We ran r2SCAN meta-GGA on hexagonal Hf2CSb [P63/mmc] and found that its net spin moment is 0.00 μB/atom.
When orthorhombic Sn8FePr4 [Pmm2] (j: 0.4, double counting: following, bands: pbesol, kelvin: 600) is calculated with PBEsol+DMFT at 600 K with J = 0.4 eV (remark: 4f levels left out), the proportion of states on the magnetic ions at the poorer edge of the DMFT band gap, defined as 0 if the gap is absent or set by a broad band is 0.00 %.
When orthoferrite YFO is calculated with r²SCAN+U, the heat of formation is -2.87 eV atom⁻¹.
When cubic Pt3Fe13(210) [Pm-3m] is calculated with r2SCAN meta-GGA, the surface energy per unit area is 2.43 J m⁻².
When cubic Cr4Cu3YO12 [Im-3] is calculated with PBEsol+DMFT at 600 K, the proportion of states on the magnetic ions at the poorer edge of the DMFT band gap, defined as 0 if the gap is absent or set by a broad band is 0.00 %.
We ran diffusion Monte Carlo on cohesion (with LDA's fixed nodes) on α-SrSiO3 [C2/c] and found that its E_coh (DMC) is 6.28 eV atom⁻¹.
We ran r2SCAN meta-GGA on the (01-2) surface of Fe7Al12 [P-1] and found that its E_vac − EF is 4.30 eV.
When orthorhombic Al9Co2Sc3 [Immm] is calculated with r2SCAN meta-GGA, the shear modulus μ is 71 GPa and the modulus of elasticity is 173 GPa.